DFT results

crystal & system & theory & remark & σ_2D along the armchair direction (tensile > 0) [N/m] & 2D normal stress along the zigzag axis (tension positive, compression negative) [N/m] \\
\hline
2D SnTe (monolayer, SnS prototype) & at +4% strain along the zigzag axis with the other axis held, relaxed from a polar start & r2SCAN & not checked against measurements & 0.52 & 1.42 \\